First-principles data

CeRbTe2 in R-3m by r2SCAN+rVV10 -> constant-volume specific heat capacity at 298 K 0.204 J/(g K)
Al4CaBaO8 in Imm2 by r2SCAN -> formation energy from the elements -3.34 eV atom⁻¹